Simulation summary

Q: What does r²SCAN give for Ta-vacancy-assisted migration of Ta-site Zr in rocksalt TaC (path: the lowest for long-range travel) (remark: a rival form or path lies close; not checked against measurements)?
A: The lowest principal value of the saddle's elastic dipole less the ground state's orientation average (positive if it expands the crystal) is 3.5 eV, the middle principal value of the saddle's elastic dipole less the ground state's orientation average (positive if it expands the crystal) is 10.9 eV and the highest principal value of the saddle's elastic dipole less the ground state's orientation average (positive if it expands the crystal) is 37.5 eV.

Task: estimate the r²SCAN result for Ti hopping between interstitial positions in cubic BAs (F4̄3m) (path: the lowest for long-range travel, charge 0) (remark: a doubtful electronic state; not checked against measurements).
Answer: lowest principal value of the saddle's elastic dipole less the ground state's orientation average (positive if it expands the crystal) -7.3 eV, middle principal value of the saddle's elastic dipole less the ground state's orientation average (positive if it expands the crystal) 1.5 eV and highest principal value of the saddle's elastic dipole less the ground state's orientation average (positive if it expands the crystal) 25.1 eV